Calculated properties

We ran LDA on r2SCAN geometries on the γ-line for a rigid shift of 1/2[11̄0] on the (111) plane of cubic platinum dialuminide (PtAl₂) (Fm3̄m) (between atomic planes 0.85 Å apart, between its closer planes) (remark: not checked against measurements) and found that its unstable SFE with out-of-plane relaxation only is 2355 mJ/m². We ran r2SCAN meta-GGA on slip by 1/3[-1-123] on (11-22) in Zn (P63/mmc) (remark: not checked against measurements) and found that its unstable SFE with out-of-plane relaxation only is 636 mJ/m², its fractional slip displacement at the energy maximum, relaxed only along the plane normal is 0.75 and its theoretical shear strength from the maximum slope of the γ-surface slip path, with relaxation only perpendicular to the slip plane is 8.88 GPa. When slip by 1/2[1-10] on (111) in GaP (F-43m) (in the shuffle set, under 3% tensile strain along the plane's normal, counting the work against that constant stress) is calculated with HSE06 on r2SCAN geometries (remark: not checked against measurements), the unstable SFE with out-of-plane relaxation only is 1548 mJ/m². We ran LDA on r2SCAN geometries on the γ-line for a rigid shift of 1/2[11̄0] on the (111) plane of cubic copper (Cu) (Fm3̄m) (remark: not checked against measurements) and found that its unstable SFE with out-of-plane relaxation only is 614 mJ/m². When the γ-line for a rigid shift of 1/3[1̄21̄0] on the (101̄0) plane of hexagonal hafnium (Hf) (P6₃/mmc) (under 3% tensile strain along the plane's normal, counting the work against that constant stress) is calculated with PBEsol on r2SCAN geometries (remark: not checked against measurements), the unstable SFE with out-of-plane relaxation only is 253 mJ/m². We ran LDA on r2SCAN geometries on slip by [001] on (110) in TiO2 (P42/mnm) (between atomic planes 0.71 Å apart) (remark: not checked against measurements) and found that its unstable SFE with out-of-plane relaxation only is 1506 mJ/m². When slip by 1/2[110] on (001) in BeSe (F-43m) (between atomic planes 1.29 Å apart) is calculated with r2SCAN meta-GGA (remark: not checked against measurements), the γ_usf, relaxed parallel as well as perpendicular to the slip plane is 2700 mJ/m² and the fractional slip displacement at the energy maximum, with lateral as well as normal relaxation is 0.5. We ran LDA on r2SCAN geometries on [11̄0](001) slip in tetragonal tantalum phosphide (TaP) (I4₁md) (between atomic planes 1.90 Å apart) (remark: not checked against measurements) and found that its unstable SFE with out-of-plane relaxation only is 1962 mJ/m². When [010](101) slip in orthorhombic nickel monosilicide (NiSi) (Pnma) (between atomic planes 1.36 Å apart, axes b < a < c) is calculated with RPBE on r2SCAN geometries (remark: not checked against measurements), the γ_usf, relaxed parallel as well as perpendicular to the slip plane is 1212 mJ/m². We ran PBEsol on r2SCAN geometries on slip by [001] on (110) in Mo (Im-3m) (remark: not checked against measurements) and found that its unstable SFE with out-of-plane relaxation only is 2617 mJ/m². When slip by 1/3[11-20] on (0001) in MoP (P-6m2) is calculated with PBEsol on r2SCAN geometries (remark: not checked against measurements), the γ_usf, relaxed parallel as well as perpendicular to the slip plane is 2241 mJ/m². When the γ-line for a rigid shift of 1/2[11̄0] on the (111) plane of cubic gallium arsenide (GaAs) (F4̄3m) (in the shuffle set, with 10×10²⁰ free holes per cm³) is calculated with PBEsol on r2SCAN geometries (remark: not checked against measurements), the unstable SFE with out-of-plane relaxation only is 1110 mJ/m².